Calculated properties

[revTPSS] Al9WTaTi (Fmm2): mean atomic volume = 15.2 A^3/atom